DFT results

N1 Sc2 in I4₁/amd was studied in PET-OMAD-S (machine-learned potential) (remark: without LO-TO splitting), where its top optical phonon equals 468 cm⁻¹. In2 La3 in Immm was studied in MACE-MPA-0 (machine-learned potential) (remark: without LO-TO splitting), where its top optical phonon equals 119 cm⁻¹. Within MACE-MPA-0 (machine-learned potential), Fe3 Ge2 in R3̄m (remark: without LO-TO splitting) is found to have a top optical phonon of 276 cm⁻¹. Ti6Ga2O in Fm-3m was studied in MACE-MPA-0 (machine-learned potential) (remark: without LO-TO splitting), where its top optical phonon equals 439 cm⁻¹. Co1 V8 in I4/mmm was studied in MEAM (force field) (remark: without LO-TO splitting), where its top optical phonon equals 285 cm⁻¹. Ag1 S1 Se1 Y1 in P2₁ was studied in optPBE-vdW (remark: without LO-TO splitting), where its top optical phonon equals 274 cm⁻¹. As1 Ga3 N1 Sb1 in Cm was studied in PET-OMAD-S (machine-learned potential) (remark: without LO-TO splitting), where its top optical phonon equals 563 cm⁻¹. Within PET-OMAD-S (machine-learned potential), Ta3Mo2Rh in Cmmm (remark: without LO-TO splitting) is found to have a top optical phonon of 239 cm⁻¹. Mo2 Ti2 V1 in R3̄m was studied in PBEsol (remark: without LO-TO splitting), where its top optical phonon equals 269 cm⁻¹. Nb1 Rh8 in I4/mmm was studied in PBEsol (remark: without LO-TO splitting), where its top optical phonon equals 234 cm⁻¹. Ti6Sn2O in Fm-3m was studied in SevenNet-l3i5 (machine-learned potential) (remark: without LO-TO splitting), where its top optical phonon equals 335 cm⁻¹. La2LuScO6 in P3m1 was studied in PBEsol (remark: without LO-TO splitting), where its top optical phonon equals 635 cm⁻¹. Ti5In2Sb in I4/mmm was studied in PET-OMAD-S (machine-learned potential) (remark: without LO-TO splitting), where its top optical phonon equals 250 cm⁻¹. Within PBEsol, Y2 Zn3 Zr1 in P3̄m1 (remark: without LO-TO splitting) is found to have a top optical phonon of 183 cm⁻¹. Within PBEsol, Nb2 W5 in R3̄m (remark: without LO-TO splitting) is found to have a top optical phonon of 245 cm⁻¹. Within PBEsol, Sr2ZnNAs in P21/m (remark: without LO-TO splitting) is found to have a top optical phonon of 594 cm⁻¹.